{"formula": "amorphous InGaZnO4 (a-InGaZnO4)", "case": "In atom (bonded to 6 O; to 5 O without the defect; 2.88 Å from the defect) at interstitial H (charge -1; as a hydroxyl; nearest metals Zn at 2.4 Å, Zn at 2.6 Å, In at 2.8 Å, In at 2.8 Å and In at 2.9 Å)", "xc": "r2SCAN", "remark": "such values missed their lab check, which had only other elements; a learned potential made the glass; it may ionize in a larger cell; metals trap two of the electrons, and in HSE06 such forms are almost never as stable as charge +1; the sign means little, as η is near 1", "QCC C_Q for In-115 [MHz]": 262, "quadrupole asymmetry parameter η": 0.99}
{"formula": "Hf0.25Zr0.75O2, polar orthorhombic Pca21 structure, O sublattice 6.25% vacant with no charge compensation", "case": "no applied stress, one SQS realization with cell contents Zr24Hf8O60", "xc": "HSE06 on r²SCAN+rVV10 geometries", "remark": "not checked against measurements", "calculated bandgap energy (counting any defect levels) [eV]": 1.61}
{"formula": "bare Cu(111)", "case": "reaction SiH(NMe2)3 → SiH(NMe2)2* + NMe2* (SiH(NMe2)3 = tris(dimethylamino)silane), 0.88 nm² cell, gas at 10 Pa", "xc": "transition-state theory on rev-vdW-DF2//r²SCAN+rVV10", "remark": "this method missed its lab check on sticking probabilities; the product can fall back, so it assumes a further step that takes 1 s; with estimated vibrations", "log10 of the net rate per site in s⁻¹ at 150 °C, for this reaction in the absence of competing ones": -11.2, "log10 of the net rate per site in s⁻¹ at 250 °C, for this reaction in the absence of competing ones": -12.1, "log10 of the net rate per site in s⁻¹ at 350 °C, for this reaction in the absence of competing ones": -12.7, "log10 of the net rate per site in s⁻¹ at 450 °C, for this reaction in the absence of competing ones": -13.1}
{"formula": "indium zinc oxide (amorphous, 1 In per 1 Zn)", "case": "O atom (bonded to 3 Zn; 3.59 Å from the defect) at an O vacancy (charge +2; the missing O was bonded to 2 In and 1 Zn; nearest metals In at 2.0 Å, In at 2.1 Å, Zn at 2.8 Å, Zn at 3.3 Å and Zn at 3.5 Å)", "xc": "LAK on r²SCAN geometries", "remark": "such values missed their lab check; a learned potential made the glass", "¹⁷O C_Q [MHz]": 3.77}
{"formula": "single gas-phase pair of neutral Ti and Cr atoms", "case": "lowest state found, E(AB) − E(A) − E(B)", "xc": "scalar-relativistic Hartree-Fock", "remark": "not checked against measurements", "interatomic potential energy U(r) at r = 1.8 Å [eV]": 4.380}
{"formula": "gas-phase reaction cyclo[C(CH(CH3)2)CH2CH2C(CH3)CHCH] → cyclo[C(CH3)CH2CH2C(CHCH3)CHCH] + CH3", "xc": "a collision-limit estimate on ωB97M(2)//PBE0-D3(BJ) with Lindemann falloff", "remark": "not checked against measurements", "log10 of an upper bound on the rate constant in s⁻¹ at 300 °C, in 100 Pa of N2": -7.1}
{"formula": "clean Si(001)-2×1, strained by −3.0% in its plane", "case": "reaction SiH3CH3(g) → SiH2CH3* + H* (dissociative adsorption) at the two atoms of one dimer (bare Si and bare Si), 2.22 nm² cell", "xc": "transition-state theory on HSE06-D3(BJ)//r²SCAN+rVV10", "remark": "r2SCAN+rVV10 missed its lab check on barriers", "base-10 logarithm of the per-site rate (s⁻¹, per free site) of barrier crossing from the gas at 1 Torr and 400 °C": 4.0, "base-10 logarithm of the per-site rate (s⁻¹, per free site) of barrier crossing from the gas at 1 Torr and 600 °C": 3.6, "base-10 logarithm of the per-site rate (s⁻¹, per free site) of barrier crossing from the gas at 1 Torr and 800 °C": 3.4, "base-10 logarithm of the per-site rate (s⁻¹, per free site) of barrier crossing from the gas at 1 Torr and 1000 °C": 3.3, "log₁₀ of the first-order rate constant for reaction from the adsorbed state, in s⁻¹, at 400 °C": 9.7, "log₁₀ of the first-order rate constant for reaction from the adsorbed state, in s⁻¹, at 600 °C": 10.3}
{"formula": "aqueous cleavage of the Ge-Si bond of Ge(OSiH3)3-SiH3 (a cluster model of SiGe under its native oxide) by HF", "case": "3 additional explicit H₂O, etchant at 1 mol L⁻¹, alternative pathway (associative) rather than the lowest found", "xc": "ωB97M-V/C-PCM//B3LYP-D4", "remark": "this method missed its lab check; ωB97M-V's barriers for Ge and SiGe are far above those from measured etch rates", "free energy of activation ΔG_act (25 °C, max. rise from reactants or any prior minimum) [kJ mol⁻¹]": 207.3}
{"formula": "methylated amorphous SiO2 (a model of SiOCH), with 2.8 Si-CH3 and 1.4 OH per nm², carrying the product of O-H* + Ru(dmbd)(CO)3 → O-Ru(CO)3(dmbd·H)*", "case": "reaction Ru(CO)3(dmbd·H)* + H2 → Ru(CO)2(dmbd·H)(H2)* + CO, 1.45 nm² surface unit cell, gas-phase pressure of 10 Pa", "xc": "transition-state theory on ωB97M-V//r²SCAN+rVV10", "remark": "not checked against measurements; one patch of a glass that a learned potential made; the ligand could probably leave far faster unaided; the saddle may be that of another motion; the slab may have a lower form; with estimated vibrations", "lg(k/s⁻¹) for the reaction starting from the adsorbed state, 250 °C": -0.8}
{"formula": "amorphous In-Ga-Zn oxide (In:Ga:Zn = 3:2:1)", "case": "O atom (bonded to 2 In and 1 Ga; 3.56 Å from the defect) at interstitial H (charge -1; as H on metal; nearest metals In at 1.7 Å, In at 2.0 Å, Ga at 2.6 Å, Ga at 2.7 Å and Ga at 3.5 Å)", "xc": "r2SCAN", "remark": "such values missed their lab check; a learned potential made the glass; usually not the lowest form at this charge", "¹⁷O C_Q [MHz]": 5.49, "quadrupole asymmetry parameter η": 0.23}
{"formula": "Ni adatom on free-standing penta-PdSe2 monolayer", "xc": "HSE06", "lowest-energy charge state for a mid-gap Fermi level [e]": 0.00, "highest thermodynamically stable charge state [e]": 0.00, "most negative stable charge state [e]": -1}
{"formula": "bare monoclinic HfO2(001)", "case": "ordered monolayer of the thiol C18H38S (R-SH → RS* + H*, R = octadecyl, H* on a surface anion), 3.79 molecules per nm², 1 per cell", "xc": "rev-vdW-DF2", "remark": "this kind of calculation missed its lab check", "film thickness from the topmost atom of the uncoated substrate to the topmost atom of the monolayer, ignoring hydrogen [Å]": 16.3}
{"formula": "Ta(NtBu)(NEt2)3 adsorbed on hydroxylated α-Al2O3(0001), with 15.3 bridging OH per nm²", "case": "intact molecule, surface coverage 0.73 nm^-2", "xc": "ωB97M-V//r²SCAN+rVV10", "remark": "not checked against measurements", "ΔE_ads (negative means binding) [eV]": -1.38}
{"formula": "Si–Br bond-breaking reaction in water between HF and the SiH2(SiH3)–Br cluster model of halogen-etched Si", "case": "associative pathway, 3 additional explicit waters, etchant concentration 1 mol/L", "xc": "LC-ωPBE-D3(BJ)/SMD//B3LYP-D4", "remark": "this method missed its lab check; in ωB97M-V/SMD it lies below a neighboring minimum, so is no barrier from that side", "ΔG(separated reactants → TS1) for Si-F formation with 2 H transfers at 25 °C [kJ mol⁻¹]": 28.1}
{"formula": "SnF4(001) slab", "case": "reaction SnH* + 3 F* → Sn vacancy + SnHF3(g) at a top Sn atom (originally bonded to 6 F), surface area of 1.65 nm² per cell", "xc": "r²SCAN+rVV10", "remark": "not checked against measurements; a state may be metastable", "desorption energy (E_des) of the etch product [eV]": 4.50}
{"formula": "ceria (CeO2)", "sg": "Fm-3m", "case": "interstitial Zn", "xc": "r2SCAN", "Q_Bader(Zn), q = +2 [e]": 1.24}
{"formula": "C substitutional at the S site of freestanding single-layer 1T-ZrS2", "xc": "r²SCAN+rVV10", "remark": "one charge is never the lowest in HSE06 (negative U); such values missed their lab check", "(2+/+) level relative to the valence band maximum [eV]": 0.49, "(2+/+) level's depth below the conduction band minimum [eV]": 1.04, "defect level ε(+2/+1) with respect to the vacuum level [eV]": -6.31, "(-/2-) level relative to the valence band maximum [eV]": 0.81, "(-/2-) level's depth below the conduction band minimum [eV]": 0.72, "defect level ε(-1/-2) with respect to the vacuum level [eV]": -5.99}
{"formula": "polar o-phase (Pca21) Hf0.5Zr0.5O2 (001) film with 6 layers of metal ions and vacuum on both sides", "case": "polar axis c, Hf and Zr in alternate planes, 1×2 cell, with 2 × (OH⁻ added on the positive face and H⁺ added on the negative face), doped with 1 Ti for Hf per 53 Å² cell, dopants in the outermost cation layer at the polarization's positive face", "xc": "r²SCAN+rVV10", "remark": "not checked against measurements; sensitive to the arrangement of H; the k-mesh can miss a band edge", "ionisation energy EI on the P+ side [eV]": 6.79, "E_vac − E_VBM at the negative polar surface [eV]": 5.93, "electron affinity (EA) on the face with positive polarisation charge [eV]": 3.18, "electron affinity χ of the negatively poled surface [eV]": 2.32, "calculated bandgap energy (counting any surface states) [eV]": 3.61}
{"formula": "α-gallium(III) oxide", "sg": "R-3c, rhombohedral", "case": "As substituting for O (As_O), BTE-RTA, T = 300 K, q = -1, n_def = 1e20 cm⁻³, carrier-phonon scattering not included", "xc": "HSE06 (partly with r²SCAN force constants) + T-matrix and Boltzmann transport", "remark": "the same calculation in r2SCAN missed its lab check on dopants that give free carriers; the defect's scattering is probably a little low", "frequency at which the cumulative κL reaches 50% of its total [THz]": 2.6, "Λph at 50% cumulative κph [nm]": 34}
{"formula": "isolated Cr atom on substrate-free 1H-WSe2 single layer with a through-thickness Se divacancy, one Se atom missing from each face at the same lateral site", "xc": "rev-vdW-DF2 on r²SCAN+rVV10 geometries", "remark": "not checked against measurements; the top is a crossing of two electronic states; assumes that the spin changes freely", "Eb for penetration through the sheet, from the landing site [eV]": 1.62}
{"formula": "beta-silicon nitride", "case": "Pt in an interstitial position (Pt_i), using elemental reference phases for the atomic chemical potentials", "xc": "HSE06", "remark": "a lower state may be missing; a hybrid suits this metal reservoir poorly; not checked against measurements", "E_form (EF at midgap) [eV]": 4.18, "defect charge state q (EF at midgap) [e]": 0.00, "energy of formation for net charge +2 with the electron chemical potential at the VBM [eV]": 1.43, "energy of formation for net charge +1 with the electron chemical potential at the VBM [eV]": 2.33, "energy of formation for net charge 0 with the electron chemical potential at the VBM [eV]": 4.18, "energy of formation for net charge -2 with the electron chemical potential at the VBM [eV]": 12.42}
{"formula": "O_i point defect near the interface of a-SiO2 on a-InGaZnO4", "case": "3.2 Å into the amorphous InGaZnO4 from interface 2, bonded to 2 In + 1 O at charge +1, bonded to 3 In + 1 Zn at charge -2", "xc": "HSE06", "remark": "one site in one model; includes a wider rearrangement of the stack; this method missed its lab check; includes rebonding", "vertical charge transition level above the VBM of amorphous InGaZnO4 (charge +1 → 0) [eV]": 3.38, "energy gained by relaxing the defect in charge state 0 from the geometry of charge state +1 [eV]": 1.85, "vertical charge transition level above the VBM of amorphous InGaZnO4 (charge 0 → +1) [eV]": 0.08, "energy gained by relaxing the defect in charge state +1 from the geometry of charge state 0 [eV]": 1.44, "configuration-coordinate difference ΔQ between the +1 and 0 charge states [amu^½ Å]": 12.0}
{"formula": "organosilicate glass (SiCOH) with two methyl groups to three Si (modelled as Si27C18O45H54)", "case": "reaction Si-CH3 + HCl → Si-Cl + CH4 of one molecule with one Si-CH3 bond, at one 1.84 Å bond picked for a low transition state, with the attacked Si bonded to 3 O and 1 C, and the leaving C to 3 H and 1 Si at angles of 109°, 112° and 112° to the bond", "xc": "transition-state theory on r²SCAN+rVV10", "remark": "not checked against measurements; the glass is a bond-switching model; no tunnelling or back reaction", "log10 prefactor (s⁻¹, incl. ZPE term, 900 °C)": 12.6}
{"formula": "clean TiN(100) surface", "case": "reaction [C4H9S]* + TiCl4 → Cl* + [C4H9S]TiCl3 at a full inhibitor layer of butanethiol (bound by BuSH → C4H9S* + ½ H2; 5.6 per nm²), less one molecule per cell,, A = 1.78 nm² per cell", "xc": "r²SCAN+rVV10", "remark": "not checked against measurements; from a constrained structure, not a true saddle; its electronic state is in doubt; the reference layer relaxed to a lower form", "transition-state energy relative to the adsorbed state [eV]": 0.88}